First-principles data

Sc3O4 (Fd-3m, #227) by r2SCAN, from the optical spectrum -> plasma energy of the free electrons 2.82 eV
VMoO5 (1 1 1) surface (P4/n, #85) by DFT-r2SCAN (remark: perhaps lowered by a distortion) -> surface energy 0.23 J/m2
ZnGa2GeN4 (I-42m, #121) by DFT-r2SCAN -> density 6.10 g/cm³, energy above competing phases 6 meV/atom, cohesive energy 4.26 eV/atom
V6Si2O13 (P-1, #2), temperature: 300 by Boltzmann equation in r2SCAN+U (remark: without scattering by spins) -> mean lattice thermal conductivity at 300 K by the Boltzmann equation in r2SCAN+U 15.31 W/(m K), lattice thermal conductivity in r2SCAN+U at 300 K in the worst direction 9.08 W/(m K), ratio of the lattice thermal conductivity in r2SCAN+U at 300 K in the best direction to that in the worst 2.1
Sn17Ge6 (I-43m, #217), temperature: 300, bands: hse06, carriers: holes, doping: 19 by strained cells' stresses (r2SCAN) -> longitudinal modulus, as AMSET was given it 75 GPa
NaPd3HgPb4 (P6/mmm, #191) by DFT-r2SCAN -> shear modulus 6 GPa, Young's modulus 16 GPa
PaTa2B3O12 (0 1 3) surface (C2/c, #15) by DFT-r2SCAN -> surface energy 0.69 J/m2
WMoS4 (Pmmn), temperature: 300, mass of: Mo, mass: 183.8 by Boltzmann equation in r2SCAN+rVV10, with Mo's mass set to 183.8 -> share of the lattice thermal conductivity that is tunnelling between modes at 300 K by the Boltzmann equation in r2SCAN, with one element's mass changed 0.14 %, share of the heat-carrying phonons' scattering that is by four-phonon collisions at 300 K by the Boltzmann equation in r2SCAN, with one element's mass changed 2.8 %, free path beyond which half of the heat is carried at 300 K by the Boltzmann equation in r2SCAN, with one element's mass changed 213.7 nm, lattice thermal conductivity along a at 300 K by the Boltzmann equation in r2SCAN, with one element's mass changed 119.78 W/(m K), lattice thermal conductivity along b at 300 K by the Boltzmann equation in r2SCAN, with one element's mass changed 2.09 W/(m K), lattice thermal conductivity along c at 300 K by the Boltzmann equation in r2SCAN, with one element's mass changed 114.59 W/(m K)
CdSnP2 chalcopyrite by DFT-r2SCAN -> electronic permittivity by r2SCAN 10.70; vs lab value: electronic permittivity = 10 (chalcopyrite, 300 K, unpolarized, infrared)
ZnB4Se3 (P-43m, #215), temperature: 300, grain: 20 by Boltzmann equation in r2SCAN -> mean lattice thermal conductivity at 300 K by the Boltzmann equation in r2SCAN 27.96 W/(m K), lattice thermal conductivity in its worst direction at 300 K by the Boltzmann equation in r2SCAN 27.96 W/(m K), ratio of the best direction's lattice thermal conductivity to the worst's at 300 K by the Boltzmann equation in r2SCAN 1.00, mean width of the phonons, as a share of their frequency, at 300 K by the Boltzmann equation in r2SCAN 0.78 %, share of the lattice thermal conductivity that is tunnelling between modes at 300 K by the Boltzmann equation in r2SCAN 1.16 %, mean lattice thermal conductivity in r2SCAN at 300 K in grains of 20 nm 8.3 W/(m K)
Mn3Ir (P63/mmc, #194) by DFT-r2SCAN -> largest atomic moment 3.75 μB, magnetisation 0.83 T, size of the spin polarisation at Fermi level 33 %, lead of parallel spins over the best other order -333 meV per magnetic atom; vs lab value: Mn3Ir (L12 (AuCu3 type), Pm-3m): ordered moment = 2.6 μB (for Mn)
Rb3Au3Zn4 (0001) surface (P-3m1, #164) by DFT-r2SCAN -> work function 1.35 eV
GaAs by DFT-HSE06 -> lattice thermal conductivity along a at 300 K by the Boltzmann equation in HSE06 45.09 W/(m K), lattice thermal conductivity along b at 300 K by the Boltzmann equation in HSE06 45.09 W/(m K), lattice thermal conductivity along c at 300 K by the Boltzmann equation in HSE06 45.09 W/(m K), free path beyond which half of the heat is carried at 300 K by the Boltzmann equation in HSE06 213.3 nm, mean lattice thermal conductivity with one isotope of each element at 300 K by the Boltzmann equation in HSE06 46.12 W/(m K), share of the heat-carrying phonons' scattering that is by four-phonon collisions at 300 K by the Boltzmann equation in HSE06 10.0 %; vs lab value: thermal conductivity = 0.46 W/(cm K) (300 K), thermal conductivity = 46 W/(m K) (typical value)
Be2PoTe (P3m1, #156), temperature: 300 by Boltzmann equation in r2SCAN+rVV10 -> mean lattice thermal conductivity in r2SCAN with dispersion forces at 300 K 38.0 W/(m K), lattice thermal conductivity in its worst direction at 300 K by the Boltzmann equation in r2SCAN 26.54 W/(m K), ratio of the best direction's lattice thermal conductivity to the worst's at 300 K by the Boltzmann equation in r2SCAN 1.65, mean width of the phonons, as a share of their frequency, at 300 K by the Boltzmann equation in r2SCAN 0.38 %, share of the lattice thermal conductivity that is tunnelling between modes at 300 K by the Boltzmann equation in r2SCAN 0.08 %
TiNiZn2 (F-43m), (311) surface, no spin by DFT-r2SCAN -> surface energy 1.92 J/m2
chalcopyrite CdGeAs2 by DFT-r2SCAN -> volume 25.3 Å³/atom
Mg4Se3S (P-43m), (111) surface by DFT-r2SCAN -> surface energy 0.67 J/m2
YGe3 (Cmcm, #63) by DFT-r2SCAN -> density 6.16 g/cm³, energy above competing phases 43 meV/atom, cohesive energy 4.41 eV/atom, states at Fermi level 0.30 per eV per atom
Na3Ca4(PO4)3(TeO3) (P63, #173) by r2SCAN+rVV10 -> formation energy -2.78 eV/atom
RhPdAs (F-43m) by a learned potential, on a structure that the potential relaxed and DFT didn't -> volume by a learned potential, on a structure that it relaxed and DFT didn't 15.73 Å³ per atom, formation energy by a learned potential, on a structure that it relaxed and DFT didn't -0.404 eV per atom, energy above rivals by a learned potential, on a structure that it relaxed and DFT didn't 122 meV per atom
NOF3 (Pa-3, #205) by r2SCAN+rVV10 (remark: with a line 93% as strong at 498 cm⁻¹) -> strongest Raman line above 50 cm⁻¹ 740 cm⁻¹
Ag5Ta3F20 (Cmm2) by DFT-HSE06 -> volume 16.0 Å³/atom
Sc10TaNb9O40 (C2) by DFT-r2SCAN -> density 4.90 g/cm³, energy above competing phases 37 meV/atom, cohesive energy 7.00 eV/atom
Cs3VO4 (Pnma, #62) by DFT-HSE06 -> calculated band gap 5.41 eV